Computed values

We ran HSE06 on BaPdGa6 (space group P4/mmm) (remark: doubtful) and found that its DOS near E$_F$ (about ±0.2 eV) is 0.271 states/eV per atom.
We ran PBEsol on Sn10SSeTe8 (space group C2/m) and found that its calculated density is 6.476 g/cm3, its average nearest-neighbor distance ⟨d$_{NN}$⟩ is 3.035 Å, its unit-cell parameter a is 31.23 Å, its b-axis lattice constant is 4.387 Å, its lattice constant c is 8.768 Å and its angle between the a and c axes of the conventional cell is 98.07 °.
When C34H16 (space group P21/c) (-2.25% biaxial strain in the (001) plane, other dimensions held) is calculated with r2SCAN+rVV10, the hole effective mass (harmonic mean over directions) is 2.128 m_e, the strain energy is 1.225 meV per atom and the average in-plane stress (σ$_{xx}$ + σ$_{yy}$)/2 (tensile > 0) is -1.093 GPa.
We ran PBEsol on In2GaBNP3 (space group P1) (+1% biaxial strain in the (010) plane) and found that its volume is 17.5 Å^3/atom.
We ran EV93 on Li2YScTe4 (space group Imma) and found that its CBM effective mass is 0.47 m_e.
When rhombohedral AgCoCu$_3$ (space group R3m) (under biaxial strain of -1% in the (0001) plane) is calculated with BEEF-vdW, the volume is 13.3 Å^3/atom.
We ran rVV10 on tetragonal Fe$_4$MnV$_5$ (space group P4/mmm) (remark: doubtful) and found that its net magnetic moment μ is 0.30 μ_B/atom.
We ran PBEsol on hexagonal AuNaTe (space group P6$_3$/mmc) and found that its arithmetic mean of the Voigt and Reuss shear moduli is 13.12 GPa, its aggregate Young's modulus Y (VRH) is 35.09 GPa, its C11 is 111.2 GPa, its C12 is 72.73 GPa, its C13 is 12.41 GPa and its C33 is 24.42 GPa.
When cubic HoMg$_2$ (space group Fd-3m) is calculated with PBEsol, the volume is 25.8 Å^3/atom.
When cubic Ni$_4$PdTi (space group F-43m) (uniaxially strained by +2.4% along [001]) is calculated with r2SCAN, the volume is 12.1 Å^3/atom.
We ran PBEsol on rhombohedral Cd$_4$La$_3$LuPd$_8$ (space group R-3m) and found that its calculated density is 9.555 g/cm3, its average nearest-neighbor distance ⟨d$_{NN}$⟩ is 2.790 Å, its unit-cell parameter a is 9.230 Å, its lattice constant c is 13.37 Å and its average distance from the Lu site to its 8 nearest neighbors is 2.958 Å.
We ran HSE06 on tetragonal Ca$_2$CoNPt (space group P4/mmm) (remark: without LO-TO splitting) and found that its ω$_{max}$(Γ) is 892 cm-1.